MACE-MPA-0 (machine-learned potential) gives the (10-10) surface of Nb2Co3Al (P63/mmc) (4.2 Å film) a γ_surf of 2.50 J/m^2.